Simulation summary

ωB97M-V//r2SCAN+rVV10 predicts that CF₄ on an initially clean, non-crystalline InGaZnO₄ surface (non-dissociative adsorption, θ = 0.86 nm⁻²) (remark: not checked against measurements; one small patch, and a learned potential made the glass) has an adsorption energy (negative if bound) of -0.45 eV. rev-vdW-DF2 predicts that an ordered monolayer of the sulfonic acid C4H10O3S (R-SO3H → RSO3* + H*, R = butyl, H* on a surface anion) on adsorbate-free monoclinic HfO₂(1̄11) surface (remark: this kind of calculation missed its lab check) has a packing density with the lowest energy per molecule (out of 2.29 and 4.58) of 2.29 molecules/nm². r2SCAN+SOC predicts that Au1 Ca3 (#62) (after r2SCAN structural relaxation, unit cell with c < a < b) has a ballistic conductance per area (across the (001) plane) of 0.283 ×10¹⁵ S/m², a ballistic conductance per area (across the (100) plane) of 0.262 ×10¹⁵ S/m², a ballistic conductance per area (across the (010) plane) of 0.291 ×10¹⁵ S/m², a ballistic conductance per area (across the (110) plane) of 0.286 ×10¹⁵ S/m², a ballistic conductance per area (across the (101) plane) of 0.266 ×10¹⁵ S/m² and a ballistic conductance per area (across the (011) plane) of 0.294 ×10¹⁵ S/m². r2SCAN+rVV10 predicts that Hf(NEtMe)4 adsorbed on dried amorphous SiO2, with strained, exposed Si and 1.4 free OH per nm² (coverage 0.69 per nm², intact) (remark: one small patch, and a learned potential made the glass; the surface is metastable, as it has a lower form; at best metastable, as a reacted form is lower in r2SCAN+rVV10) has a net Bader charge on the adsorbate of 0.09 e and a vacuum level shift on adsorption of -0.82 eV. transition-state theory on optB88-vdW//r2SCAN+rVV10 predicts that the reaction MoO2Cl2 → MoOCl2* + O* at a full inhibitor layer of pyrrole (bound by pyrrole → C4H4N* + ½ H2; 4.6 per nm²) on bare Mo(110) (1.54 nm² cell, gas at 10 Pa) (remark: not checked against measurements; from a constrained structure, not a true saddle; includes a rearrangement of the surface; the adsorbed precursor is ionized, so this holds only at about one per cell; the inhibitors move aside, over an unknown barrier; the product can fall back, so it assumes a further step that takes 1 s; the top may be a constrained point on the way into the layer; with estimated vibrations) has a log10 of the net rate per site in s⁻¹, ignoring competing reactions (250 °C) of 1.4, a log10 of the net rate per site in s⁻¹, ignoring competing reactions (400 °C) of -2.0 and a log10 of the net rate per site in s⁻¹, ignoring competing reactions (550 °C) of -4.2. r2SCAN+rVV10 on rescaled rev-vdW-DF2 geometries gives H out-diffusion at the Ir(100) surface (1.7 H nm⁻², initial state: lowest-energy site 2.15–4.3 Å deep, final state: lowest-energy site ≤ 2.15 Å deep) (remark: the real surface reconstructs, unlike this one) an overall barrier (without zero-point energy) of 0.43 eV. HSE06 ΔSCF on r2SCAN geometries predicts that Te_Si–Cᵢ in silicon (charge +2, atom: Te with 4 Si at 2.58 to 3.19 Å, part of the defect) (remark: such values missed their lab check, which had only other elements; one k-point can split like atoms by about 0.3 eV) has a core-level Te 3d binding-energy shift (relative to Te on Si's site at charge +2) of -0.72 eV. RPBE//rev-vdW-DF2 predicts that the reaction Rh(MeCp)* + O* → Rh(cyclo[C(CH2)CHCHCHCH])* + OH* on Rh(111) (remark: this method puts whole depositions too far uphill) has a reaction energy (each species adsorbed separately) of 0.91 eV. r²SCAN gives the Cr_C defect in 4H-silicon carbide (2a site, CN = 4 (Si), d_avg = 1.89 Å) a unpaired electrons (charge +3) of 1, a unpaired electrons (charge +1) of 3, a unpaired electrons (charge 0) of 2, a unpaired electrons (charge -1) of 1, a local moment on the Cr atom (charge +3, in its PAW sphere) of 0.76 μB and a local moment on the Cr atom (charge +1, in its PAW sphere) of 2.07 μB. HSE06 on r2SCAN geometries predicts that an O atom (bonded to 1 In and 3 Zn; 2.43 Å from the defect) at an O vacancy holding one H (charge +1; as H on metal; the missing O was bonded to 3 In; nearest metals In at 2.0 Å, In at 2.5 Å, Zn at 2.8 Å, In at 2.9 Å and In at 3.3 Å) in amorphous In-Ga-Zn oxide (In:Ga:Zn = 4:2:3) (remark: such values missed their lab check; a learned potential made the glass) has a quadrupole coupling C_Q of ¹⁷O of 3.52 MHz. rev-vdW-DF2 with HSE06 band edges predicts that B on Zr's site in monoclinic ZrO2 (P21/c) (with the pure elements as reservoirs) (remark: not checked against measurements) has a formation energy with Fermi level in mid gap of 5.28 eV and a most stable charge with Fermi level in mid gap of -1 e. ωB97M-V//ωB97X-D3(BJ) gives gaseous PtOCl2 (name: dichlorooxoplatinum) (remark: a ground state's spin is unsure; spin-contaminated; lacks the spin-orbit correction) a Cl 3p share of the orbital emptied by vertical ionization of 54 %, a Pt 5d share of the orbital emptied by vertical ionization of 34 %, a O 2p share of the orbital emptied by vertical ionization of 11 % and a root-mean-square radius of the orbital emptied by vertical ionization of 2.0 Å. r2SCAN+rVV10 on r2SCAN geometries predicts that an extra Ca atom in hydrogenated amorphous silicon nitride (SiN:H) with 20% H (charge 0, mean over cells) (remark: not checked against measurements; the glass is a bond-switching model; the guest binds to a flaw of the glass in some cells; a lower path may be missing) has a barrier to migrate 10 Å from its lowest site of 2.56 eV. RPBE-D3//r2SCAN+rVV10 gives Zn(acac)2 on hydroxyl-terminated α-Al₂O₃(0001) with 15.3 nm⁻² bridging OH (non-dissociative adsorption, θ = 0.73 nm⁻²) (remark: not checked against measurements) an adsorption energy (negative if bound) of -2.00 eV. optB88-vdW on rev-vdW-DF2 geometries gives an ordered monolayer of the phosphonic acid C11H26NO3P (R-PO(OH)2 → RPO3H* + ½ H2, R = 11-aminoundecyl) on bare Ru(0001) substrate (areal density 3.97 nm⁻², 1-molecule supercell) (remark: not checked against measurements) a reaction energy per molecule (from the uncoated surface and the gas, negative if favourable) of -3.46 eV. r2SCAN+rVV10 gives the etch step *TiF2 + *O + HF(g) + H2O(g) → *TiF2-F + *O-H + H2O(g) (HF splitting its H-F bond over TiF2 and O, with H2O as the proton's relay) on fluorinated anatase TiO2(101), with 5.2 terminal F and 5.2 bridging F per nm² (surface unit cell of 1.16 nm²) (remark: not checked against measurements) a co-adsorption energy of both molecules before reaction (negative if bound) of -0.97 eV and a reaction energy (from the separated reactants to the separated products) of 0.43 eV.